{"compound": "Si7Ge", "space_group": "R3", "method": "r²SCAN", "lattice parameter a [Å]": 9.445, "unit-cell parameter c [Å]": 5.778}
{"compound": "BiGaInAg9", "space_group": "P3, trigonal", "method": "r²SCAN+D4", "DOS within ~0.4 eV of EF [states/eV per atom]": 0.289}